Computed values

DFT (r2SCAN) run on Mg5AuIn2 (Pbam) finished: absorption of a small sphere in water (400 to 700 nm) = 7.6 μm²/μm³, absorption of a small sphere in water (700 to 1350 nm) = 2.0 μm²/μm³